Calculated properties

1. low-density a-InGaZnO4 (ρ = 5.24 g/cm³), H atom (of a hydroxyl; nearest O at 0.997 and 1.76 Å; its O has Ga at 1.86 Å (which has 4 O), Ga at 1.93 Å (4 O)) at interstitial H (charge +1; as a hydroxyl; nearest metals Ga at 2.4 Å, Ga at 2.5 Å, Zn at 2.9 Å, Zn at 3.1 Å and Ga at 3.2 Å): LAK on r²SCAN geometries (remark: such values missed their lab check, which had only other elements; a learned potential made the glass) C_Q(²H) 0.201 MHz, η (EFG) 0.14
2. amorphous phase of In-Ga-Zn-O with 1:1:2 cation stoichiometry, H atom (of a hydroxyl; nearest O at 0.966 and 2.61 Å; its O has Ga at 1.88 Å (which has 4 O), In at 2.15 Å (4 O)) at interstitial H (charge -1; as a hydroxyl; nearest metals Ga at 2.4 Å, In at 2.6 Å, Zn at 2.9 Å, Ga at 3.1 Å and Ga at 3.3 Å): HSE06 on r²SCAN geometries (remark: such values missed their lab check, which had only other elements; a learned potential made the glass; metals trap two of the electrons, and in HSE06 such forms are almost never as stable as charge +1; includes a lasting rearrangement of the glass) C_Q(²H) 0.301 MHz, η (EFG) 0.07
3. amorphous phase of In-Ga-Zn-O with 3:1:2 cation stoichiometry, H atom (neighbours Zn at 1.63 Å (which has 3 O), In at 2.10 Å (5 O); nearest O at 2.54 and 2.57 Å) at interstitial H (charge -1; as H on metal; nearest metals Zn at 1.6 Å, In at 2.1 Å, Zn at 2.6 Å, Zn at 2.7 Å and Zn at 3.1 Å): r2SCAN (remark: such values missed their lab check, which had only other elements; a learned potential made the glass; usually not the lowest form at this charge) C_Q(²H) 0.056 MHz, η (EFG) 0.27
4. amorphous In-Ga-Zn oxide (In:Ga:Zn = 5:1:6), H atom (neighbours Zn at 1.68 Å (which has 3 O), In at 1.96 Å (5 O); nearest O at 2.67 and 2.70 Å) at interstitial H (charge -1; as H on metal; nearest metals Zn at 1.7 Å, In at 2.0 Å, In at 2.8 Å, In at 3.0 Å and Zn at 3.1 Å): HSE06 on r²SCAN geometries (remark: such values missed their lab check, which had only other elements; a learned potential made the glass; usually not the lowest form at this charge) C_Q(²H) 0.049 MHz, η (EFG) 0.47
5. amorphous phase of In-Ga-Zn-O with 1:3:2 cation stoichiometry, H atom (of a hydroxyl; nearest O at 0.981 and 1.85 Å; its O has Zn at 1.99 Å (which has 4 O), Ga at 2.10 Å (5 O)) at interstitial H (charge -1; as a hydroxyl; nearest metals Zn at 2.3 Å, Ga at 2.4 Å, Ga at 2.4 Å, In at 2.8 Å and In at 3.2 Å): HSE06 on r²SCAN geometries (remark: such values missed their lab check, which had only other elements; a learned potential made the glass; metals trap two of the electrons, and in HSE06 such forms are almost never as stable as charge +1; includes a lasting rearrangement of the glass) C_Q(²H) 0.243 MHz, η (EFG) 0.08
6. amorphous In-Ga-Zn oxide (In:Ga:Zn = 1:1:4), H atom (neighbours Ga at 1.74 Å (which has 4 O), Zn at 1.77 Å (3 O); nearest O at 2.52 and 2.77 Å) at an O vacancy holding one H (charge +1; as H on metal; the missing O was bonded to 1 In, 1 Ga and 2 Zn; nearest metals Ga at 1.9 Å, Zn at 2.0 Å, In at 2.5 Å, Zn at 2.6 Å and Zn at 3.3 Å): LAK on r²SCAN geometries (remark: such values missed their lab check, which had only other elements; a learned potential made the glass) C_Q(²H) 0.046 MHz, η (EFG) 0.67
7. amorphous In-Ga-Zn oxide (In:Ga:Zn = 3:1:1), H atom (of a hydroxyl; nearest O at 0.975 and 2.06 Å; its O has Zn at 2.12 Å (which has 4 O), In at 2.22 Å (6 O), In at 2.23 Å (5 O)) at interstitial H (charge +1; as a hydroxyl; nearest metals In at 2.5 Å, Zn at 2.6 Å, In at 2.8 Å, In at 2.8 Å and Zn at 2.8 Å): r2SCAN (remark: such values missed their lab check, which had only other elements; a learned potential made the glass; includes a lasting rearrangement of the glass) C_Q(²H) 0.270 MHz, η (EFG) 0.03
8. amorphous phase of In-Ga-Zn-O with 4:2:3 cation stoichiometry, H atom (of a hydroxyl; nearest O at 0.973 and 2.15 Å; its O has Zn at 1.98 Å (which has 5 O), In at 2.23 Å (5 O), In at 2.38 Å (6 O)) at interstitial H (charge -1; as a hydroxyl; nearest metals Zn at 2.4 Å, In at 2.6 Å, In at 2.6 Å, In at 3.0 Å and In at 3.0 Å): HSE06 on r²SCAN geometries (remark: such values missed their lab check, which had only other elements; a learned potential made the glass; it may ionize in a larger cell; metals trap two of the electrons, and in HSE06 such forms are almost never as stable as charge +1; includes a lasting rearrangement of the glass) C_Q(²H) 0.281 MHz, η (EFG) 0.07
9. amorphous phase of In-Ga-Zn-O with 2:1:1 cation stoichiometry, H atom (of a hydroxyl; nearest O at 0.968 and 2.55 Å; its O has In at 2.24 Å (which has 5 O), In at 2.35 Å (6 O), In at 2.48 Å (4 O)) at interstitial H (charge -1; as a hydroxyl; nearest metals In at 2.7 Å, In at 2.8 Å, In at 2.9 Å, Ga at 2.9 Å and Ga at 2.9 Å): LAK on r²SCAN geometries (remark: such values missed their lab check, which had only other elements; a learned potential made the glass; metals trap two of the electrons, and in HSE06 such forms are almost never as stable as charge +1; includes a lasting rearrangement of the glass) C_Q(²H) 0.301 MHz, η (EFG) 0.05
10. amorphous In-Ga-Zn oxide (In:Ga:Zn = 5:1:3), H atom (neighbours In at 1.88 Å (which has 5 O); nearest O at 2.68 and 2.91 Å) at an O vacancy holding two H (charge 0; as two H on metals; the missing O was bonded to 3 In and 1 Zn; nearest metals In at 1.9 Å, In at 2.5 Å, In at 2.5 Å, Zn at 2.6 Å and In at 3.6 Å): LAK on r²SCAN geometries (remark: such values missed their lab check, which had only other elements; a learned potential made the glass) C_Q(²H) 0.035 MHz, η (EFG) 0.09
11. amorphous phase of In-Ga-Zn-O with 2:3:1 cation stoichiometry, H atom (of a hydroxyl; nearest O at 0.969 and 1.94 Å; its O has Ga at 2.05 Å (which has 5 O), Ga at 2.09 Å (6 O), In at 2.38 Å (5 O)) at interstitial H (charge -1; as a hydroxyl; nearest metals Ga at 2.3 Å, Ga at 2.4 Å, Ga at 2.5 Å, In at 2.5 Å and In at 2.8 Å): r2SCAN (remark: such values missed their lab check, which had only other elements; a learned potential made the glass; it may ionize in a larger cell; metals trap two of the electrons, and in HSE06 such forms are almost never as stable as charge +1) C_Q(²H) 0.279 MHz, η (EFG) 0.02
12. amorphous phase of In-Ga-Zn-O with 1:3:6 cation stoichiometry, H atom (neighbours Zn at 1.65 Å (which has 3 O), In at 1.92 Å (5 O); nearest O at 2.50 and 2.55 Å) at an O vacancy holding one H (charge -1; as H on metal; the missing O was bonded to 1 In, 2 Ga and 1 Zn; nearest metals Ga at 1.7 Å, Ga at 1.7 Å, Zn at 1.9 Å, In at 2.6 Å and Ga at 3.2 Å): HSE06 on r²SCAN geometries (remark: such values missed their lab check, which had only other elements; a learned potential made the glass; metals trap two of the electrons, and in HSE06 such forms are almost never as stable as charge +1) C_Q(²H) 0.080 MHz, η (EFG) 0.08
13. amorphous Ga2O3, H atom (neighbours Ga at 1.66 Å (which has 2 O), Ga at 1.86 Å (4 O); nearest O at 2.31 and 2.52 Å) at an O vacancy holding one H (charge -1; as H on metal; the missing O was bonded to 4 Ga; nearest metals Ga at 1.9 Å, Ga at 2.1 Å, Ga at 2.2 Å, Ga at 2.3 Å and Ga at 3.2 Å): r2SCAN (remark: such values missed their lab check, which had only other elements; a learned potential made the glass; metals trap two of the electrons, and in HSE06 such forms are almost never as stable as charge +1) C_Q(²H) 0.057 MHz, η (EFG) 0.55
14. amorphous In-Ga-O with In:Ga = 2:1, H atom (neighbours In at 1.89 Å (which has 5 O), In at 1.96 Å (5 O); nearest O at 2.48 and 2.60 Å) at an O vacancy holding two H (charge +2; as one H on metal and a hydroxyl; the missing O was bonded to 3 In and 1 Ga; nearest metals In at 2.1 Å, Ga at 2.1 Å, In at 2.4 Å, In at 2.6 Å and In at 3.3 Å): r2SCAN (remark: such values missed their lab check, which had only other elements; a learned potential made the glass) C_Q(²H) 0.039 MHz, η (EFG) 0.85
15. amorphous phase of In-Ga-Zn-O with 1:2:1 cation stoichiometry, H atom (neighbours Zn at 1.66 Å (which has 4 O), In at 1.81 Å (4 O); nearest O at 2.44 and 2.62 Å) at an O vacancy holding one H (charge -1; as H on metal; the missing O was bonded to 1 In, 1 Ga and 1 Zn; nearest metals In at 2.0 Å, Zn at 2.1 Å, Ga at 2.6 Å, Ga at 3.2 Å and Zn at 3.5 Å): HSE06 on r²SCAN geometries (remark: such values missed their lab check, which had only other elements; a learned potential made the glass; metals trap two of the electrons, and in HSE06 such forms are almost never as stable as charge +1; includes a lasting rearrangement of the glass) C_Q(²H) 0.091 MHz, η (EFG) 0.09